ZrO₂ in the tetragonal P42/nmc structure with Ca replacing 6.25% of the cations, charge-balanced by vacancies on 3.12% of the O sites, epitaxial constraint: polar phase (001), biaxial strain +2%, orientation of lowest energy for this phase, 1 SQS, Zr₃₀Ca₂O₆₂ by r²SCAN+rVV10 (remark: the tetragonal cell is distorted, and is tetragonal only on average) -> CN_eff(Ca) 6.8, average bond distance of Ca to its bonded neighbors 2.393 Å, CN_eff(Zr) 6.5, average bond distance of Zr to its bonded neighbors 2.162 Å, CN_eff(O) 3.4, average bond distance of O to its bonded neighbors 2.171 Å